Computed values

We ran r²SCAN on r²SCAN+rVV10 geometries on a surface O atom (bonded to H and Si; accepting an H bond from O, donating an H bond to O; level with the surface's top heavy atom; one of 5 alike) of α-quartz SiO2(10-10) with 7.6 vicinal silanols per nm² and found that its atoms-in-molecules (AIM) charge on O in the ground state is -1.50 e and its Bader charge of O with the core hole (hole charge included) is -1.03 e.